DFT results

According to HSE06 on r2SCAN geometries, an In atom (bonded to 6 O at 2.03 to 2.28 Å) in InGaZnO4 (amorphous, low density, 4.75 g/cm³) (defect-free quenched configuration #7) (remark: such values missed their lab check, which had only other elements; a learned potential made the glass) has a ¹¹⁵In NQCC (C_Q) of -178 MHz.